First-principles data

[r2SCAN] Cu2PdSe4 in Imma: cell volume per atom = 20 A^3/atom
[r2SCAN] Zr3C2 in C2/m: elastic stiffness constant C44 = 92.2 GPa, elastic stiffness constant C55 = 101 GPa, elastic stiffness constant C66 = 115 GPa, elastic stiffness constant C15 = 9.3 GPa, elastic stiffness constant C25 = -4.1 GPa, elastic stiffness constant C35 = 1.7 GPa
[r2SCAN+U] In2AlCrO6 in R3, #146: elastic stiffness constant C11 = 375 GPa, elastic stiffness constant C12 = 164 GPa, elastic stiffness constant C13 = 116 GPa, elastic stiffness constant C33 = 255 GPa, elastic stiffness constant C44 = 102 GPa, elastic stiffness constant C14 = 6.5 GPa
[r2SCAN] Ca2AgZn2 in C2/c, #15: silver 4d occupation number per atom = 9.9, band center ε_4d − EF of occupied Ag states = -4.98 eV, zinc 3d occupation number per atom = 10, band center ε_3d − EF of occupied Zn states = -7.44 eV